First-principles data

compound, theory, remark, result
reaction Mo(CH3NCH2)(N(CH3)2)* → Mo(N(CH3)2)* + CH3NCH2* on Mo/N-terminated β-Mo2N(001), rev-vdW-DF2, the saddle has no imaginary mode on a rigid slab, "d(Mo–N) at the transition state for the bond being cleaved 3.27 Å; q_ads(TS), net Bader charge -0.91 e; zero-point energy correction to the forward activation energy -0.05 eV"
the reaction Mo((CH3)3CN)2(N(CH3)2)* → Mo((CH3)3CN)(N(CH3)2)* + (CH3)3CN* on Mo(111), rev-vdW-DF2, -, "d(Mo–N) at the transition state for the bond being cleaved 2.62 Å; absolute value of the transition-state imaginary frequency, frozen slab 114 cm⁻¹; q_ads(TS), net Bader charge -1.45 e; zero-point energy correction to the forward activation energy -0.02 eV"
the reaction Mo(N(CH3)2)3* → Mo(N(CH3)2)2* + N(CH3)2* on Si-terminated tetragonal MoSi2(112), rev-vdW-DF2, "the surface itself rearranges; the barrier may be too low, as DFT didn't follow the whole path", "d(Mo–N) at the transition state for the bond being cleaved 3.88 Å; absolute value of the transition-state imaginary frequency, frozen slab 44 cm⁻¹; q_ads(TS), net Bader charge -1.70 e; zero-point energy correction to the forward activation energy -0.06 eV"